DFT (LDA) predicts that a single quintuple layer of In2S2Se in the α-In2Se3 type with S-In-S-In-Se atomic sheets from the bottom (ref. polar phase with the 4-coordinated metal on the bottom, reversed-polarization state, fully relaxed lattice) (remark: not checked against measurements) has an energy relative to the polar form of -1.12 meV per 5-atom cell.
DFT (LDA) predicts that a one-layer AlGaSe2Te sheet isostructural with α-In2Se3, atomic layers Se-Al-Te-Ga-Se counted from the bottom (ref. polar phase with the 4-coordinated metal on the bottom, reversed-polarization state, fully relaxed lattice) (remark: not checked against measurements; rough, as the gap is nearly or fully closed; the gap closes away from the polar form, so it's sensitive to the k-mesh; the polar form is unstable) has an energy relative to the polar form of -370.24 meV per 5-atom cell.
r2SCAN+rVV10 predicts that an α-In2Se3-type monolayer of Ga2Se3 (at -2% biaxial strain, in a form with both metals fourfold, on the polar form's lattice) (remark: not checked against measurements) has an energy relative to the polar form of 70.15 meV per 5-atom cell.
DFT (LDA) gives α-In2Se3-type monolayer GaInSe3 (Se-Ga-Se-In-Se, bottom to top) (AbBaC polar variant clamped to the reference lattice, the reference being the polar form with tetrahedral metal at the bottom) (remark: not checked against measurements) an energy relative to the polar form of 9.59 meV per 5-atom cell.
DFT (LDA) predicts that an α-In2Se3-structured In2O3 single layer (in a form that is polar, but stacked as AbBaC, on its own relaxed lattice) (remark: not checked against measurements) has an energy relative to the polar form of -0.87 meV per 5-atom cell.
DFT (LDA) gives α-In2Se3-type monolayer AlInSe3 (Se-Al-Se-In-Se, bottom to top) (AbCaB form (two octahedral metals, centred middle anion), relaxed in-plane lattice, vs. polar form with the bottom metal fourfold) (remark: not checked against measurements) an energy relative to the polar form of 50.95 meV per 5-atom cell.
DFT (LDA) gives a one-layer GaInSeTe2 sheet isostructural with α-In2Se3, atomic layers Te-Ga-Se-In-Te counted from the bottom (ref. polar phase with the 4-coordinated metal on the bottom, reversed-polarization state, fully relaxed lattice) (remark: not checked against measurements; the gap closes away from the polar form, so it's sensitive to the k-mesh) an energy relative to the polar form of 443.45 meV per 5-atom cell.
DFT-PBEsol predicts that an α-In2Se3 monolayer (at -2% biaxial strain, in a form with sixfold metals and the middle anion off-centre, on the polar form's lattice) (remark: not checked against measurements) has an energy relative to the polar form of -51.16 meV per 5-atom cell.